Calculated properties

Q: What does r2SCAN+rVV10 with HSE06 band edges give for fcc Cu (100) on top of tetragonal BaHfN₂ (001), lattice match 2 (remark: this method failed a lab check: a barrier's change between two metals on one substrate)?
A: The n-SBH is 1.78 eV and the p-SBH is 0.357 eV.

Q: What does r2SCAN+rVV10 give for tetragonal InGaSb₂ (100) [zincblende (110)] covered by CuAu-I-type MnPt (110) (remark: this method failed a lab check: work of separation)?
A: The ideal work of separation (W_sep) is 2.01 J/m2.